Computed values

Crystal; Symmetry; Case; Functional; avg. distance from Zn to its 3 NNs [Å]; avg. distance from Cd to its 3 NNs [Å]
ordered Zn0.5Cd0.5SbP; Pm; SL with (m, n) = (2, 2); DFT-PBEsol; 2.551; 2.743